Computed values

Compound	Case	Method	Remark	In 3d BE shift (reference: mean peak position inside the amorphous InGaZnO<sub>4</sub>, defect absent) [eV]
bilayer of a-HfO<sub>2</sub> on top of a-InGaZnO<sub>4</sub>	In atom (bonded to 3 O at 2.11 to 2.25 Å and 1 Ga at 2.64 Å; 3.3 Å from the defect's centre; 6.2 Å into the amorphous InGaZnO4 from the other interface) at an O vacancy with added 2 H (charge +2; 5.1 Å into the amorphous InGaZnO4 from the interface) in a stack	HSE06 ΔSCF	atoms' shifts narrowly missed their lab check; one small model of the interface; includes a wider rearrangement of the stack; the passivant doesn't stay bonded at the defect	0.52